Formula, Space group, Method, Result
K2TaBr6, No. 14, r2SCAN+rVV10, computed band gap 0.33 eV
La2CoPt3As4, No. 115, DFT-r2SCAN, mean Bader charge (La) 1.64 e; mean Bader charge (Co) 0.15 e; mean Bader charge (Pt) -0.84 e; mean Bader charge (As) -0.23 e
TlScGa2Br6, No. 146, r2SCAN+rVV10, hole mass (in the ab plane) 0.84 m_e; hole mass (along c) 1.6 m_e
CaAg6Ge2, P4/mmm, DFT-r2SCAN, shear modulus 25.1 GPa; Young's modulus 68.5 GPa; Poisson ratio 0.36; density 8.05 g/cm³; hydrostatic bulk modulus 81.4 GPa; universal anisotropy index 1.0